Task: estimate the r2SCAN+rVV10 with HSE06 band edges result for hexagonal SrAs(101̄0)/tetragonal LaCuOS(001).
Answer: valence band offset of the film with respect to the substrate 0.740 eV and conduction band offset of the film with respect to the substrate -1.54 eV

Q: What does r2SCAN+rVV10 with HSE06 band edges give for hexagonal WSe₂(0001)/cubic RbI(100)?
A: The valence band offset of the film with respect to the substrate is 1.03 eV and the conduction band offset of the film with respect to the substrate is -2.16 eV.

Task: estimate the r2SCAN+rVV10 with HSE06 band edges result for antifluorite Na₂O(110)/cubic CdTe(110).
Answer: valence band offset of the film with respect to the substrate -1.05 eV and conduction band offset of the film with respect to the substrate 1.26 eV

Task: estimate the r2SCAN+rVV10 with HSE06 band edges result for hexagonal InN(112̄0)/cubic AlAs(110).
Answer: valence band offset of the film with respect to the substrate -0.902 eV and conduction band offset of the film with respect to the substrate -2.20 eV

Q: What does r2SCAN+rVV10 with HSE06 band edges give for cubic PbTe(111)/SnSe(100) [Pnma]?
A: The valence band offset of the film with respect to the substrate is 0.561 eV and the conduction band offset of the film with respect to the substrate is -0.0366 eV.

Q: What does r2SCAN+rVV10 with HSE06 band edges give for P-4m2 InGaSb2(001) [zincblende (100)] on P4mm BaTiO3(100)?
A: The valence band offset of the film with respect to the substrate is 3.55 eV and the conduction band offset of the film with respect to the substrate is 0.376 eV.

Q: What does r2SCAN+rVV10 with HSE06 band edges give for cubic LiBr(100)/α-Li₃N(112̄0), lattice match 2?
A: The valence band offset of the film with respect to the substrate is -2.97 eV and the conduction band offset of the film with respect to the substrate is 1.16 eV.

Task: estimate the r2SCAN+rVV10 with HSE06 band edges result for tetragonal Cu₂HgSiTe₄(110)/hexagonal MoSe₂(0001).
Answer: valence band offset of the film with respect to the substrate 0.611 eV and conduction band offset of the film with respect to the substrate -0.0965 eV

Task: estimate the r2SCAN+rVV10 with HSE06 band edges result for hexagonal AlN(112̄0)/orthorhombic BiVO₄(010).
Answer: valence band offset of the film with respect to the substrate 0.266 eV and conduction band offset of the film with respect to the substrate 2.36 eV

Task: estimate the r2SCAN+rVV10 with HSE06 band edges result for hexagonal GaN(112̄0)/chalcopyrite CaGeN₂(001).
Answer: valence band offset of the film with respect to the substrate 0.596 eV and conduction band offset of the film with respect to the substrate -0.214 eV

Q: What does r2SCAN+rVV10 with HSE06 band edges give for cubic Ag₂MoO₄(111)/hexagonal WS₂(0001)?
A: The valence band offset of the film with respect to the substrate is 0.183 eV and the conduction band offset of the film with respect to the substrate is 2.17 eV.

Q: What does r2SCAN+rVV10 with HSE06 band edges give for cubic SrO(100)/rhombohedral LiCoO₂(0001), lattice match 2?
A: The valence band offset of the film with respect to the substrate is 0.0390 eV and the conduction band offset of the film with respect to the substrate is 0.561 eV.

Task: estimate the r2SCAN+rVV10 with HSE06 band edges result for Pm-3m RbCaF3(100) on Fm-3m NaF(100).
Answer: valence band offset of the film with respect to the substrate -0.180 eV and conduction band offset of the film with respect to the substrate -0.299 eV

Task: estimate the r2SCAN+rVV10 with HSE06 band edges result for P312 SrGeTeO6(11-22) on I-42d AgAlTe2(101).
Answer: valence band offset of the film with respect to the substrate -3.20 eV and conduction band offset of the film with respect to the substrate 0.0833 eV

Q: What does r2SCAN+rVV10 with HSE06 band edges give for trigonal HfS₂(0001)/trigonal SnS₂(0001)?
A: The valence band offset of the film with respect to the substrate is 0.388 eV and the conduction band offset of the film with respect to the substrate is -0.0488 eV.

Task: estimate the r2SCAN+rVV10 with HSE06 band edges result for hexagonal BeO(101̄0)/orthorhombic CsPbBr₃(010).
Answer: valence band offset of the film with respect to the substrate -3.16 eV and conduction band offset of the film with respect to the substrate 4.77 eV

Task: estimate the r2SCAN+rVV10 with HSE06 band edges result for F-43m ZnTe(110) on P21/c NdSe2(100), fit 2 (remark: 4f levels left out).
Answer: valence band offset of the film with respect to the substrate 0.311 eV and conduction band offset of the film with respect to the substrate 1.90 eV

Q: What does r2SCAN+rVV10 with HSE06 band edges give for SnSe(100) [Pnma]/wurtzite-stannite Cu₂CdSiS₄(010)?
A: The valence band offset of the film with respect to the substrate is 0.862 eV and the conduction band offset of the film with respect to the substrate is -0.513 eV.

Q: What does r2SCAN+rVV10 with HSE06 band edges give for cubic BaF₂(110)/cubic Cu₃TaS₄(110)?
A: The valence band offset of the film with respect to the substrate is -3.83 eV and the conduction band offset of the film with respect to the substrate is 2.16 eV.

Task: estimate the r2SCAN+rVV10 with HSE06 band edges result for cubic RbF(100)/orthorhombic Ba₂PdF₆(100).
Answer: valence band offset of the film with respect to the substrate -1.69 eV and conduction band offset of the film with respect to the substrate 2.02 eV

Task: estimate the r2SCAN+rVV10 with HSE06 band edges result for zircon-type HfSiO₄(110)/cubic BaS(100).
Answer: valence band offset of the film with respect to the substrate -4.11 eV and conduction band offset of the film with respect to the substrate 0.119 eV

Task: estimate the r2SCAN+rVV10 with HSE06 band edges result for cubic BaS(100)/tetragonal RbN₃(112), lattice match 3.
Answer: valence band offset of the film with respect to the substrate 1.43 eV and conduction band offset of the film with respect to the substrate -1.06 eV

Task: estimate the r2SCAN+rVV10 with HSE06 band edges result for hexagonal BN(0001)/trigonal SrZn₂As₂(0001).
Answer: valence band offset of the film with respect to the substrate -2.38 eV and conduction band offset of the film with respect to the substrate 2.05 eV

Task: estimate the r2SCAN+rVV10 with HSE06 band edges result for hexagonal AlN(112̄0)/orthorhombic Ge₂ON₂(110).
Answer: valence band offset of the film with respect to the substrate 0.801 eV and conduction band offset of the film with respect to the substrate 1.99 eV

Q: What does r2SCAN+rVV10 with HSE06 band edges give for cubic ZnS(110)/orthorhombic Bi₂GeO₅(100), lattice match 2?
A: The valence band offset of the film with respect to the substrate is 1.25 eV and the conduction band offset of the film with respect to the substrate is 1.12 eV.

Task: estimate the r2SCAN+rVV10 with HSE06 band edges result for NaCl-type LiI(100)/cubic TiCoSb(100).
Answer: valence band offset of the film with respect to the substrate -2.58 eV and conduction band offset of the film with respect to the substrate 0.984 eV

Task: estimate the r2SCAN+rVV10 with HSE06 band edges result for tetragonal AlInP₂(100) [zincblende (110)]/orthorhombic ScAlO₃(100).
Answer: valence band offset of the film with respect to the substrate 2.60 eV and conduction band offset of the film with respect to the substrate -1.75 eV

Task: estimate the r2SCAN+rVV10 with HSE06 band edges result for Fd-3m ZnAl2O4(110) on P4mm BaTiO3(110), fit 2.
Answer: valence band offset of the film with respect to the substrate -0.172 eV and conduction band offset of the film with respect to the substrate 2.58 eV

Q: What does r2SCAN+rVV10 with HSE06 band edges give for cubic NaF(100)/cubic CdSe(110), lattice match 3?
A: The valence band offset of the film with respect to the substrate is -3.78 eV and the conduction band offset of the film with respect to the substrate is 3.67 eV.

Q: What does r2SCAN+rVV10 with HSE06 band edges give for tetragonal MgF₂(101)/trigonal MgO₂H₂(0001)?
A: The valence band offset of the film with respect to the substrate is -4.15 eV and the conduction band offset of the film with respect to the substrate is -1.06 eV.

Task: estimate the r2SCAN+rVV10 with HSE06 band edges result for Pm-3m KTaO3(110) on Cmc21 Sr2Nb2O7(010).
Answer: valence band offset of the film with respect to the substrate -0.105 eV and conduction band offset of the film with respect to the substrate -0.727 eV

Q: What does r2SCAN+rVV10 with HSE06 band edges give for tetragonal ScVO₄(100)/TiO₂(110) [P4₂/mnm]?
A: The valence band offset of the film with respect to the substrate is -0.865 eV and the conduction band offset of the film with respect to the substrate is -0.100 eV.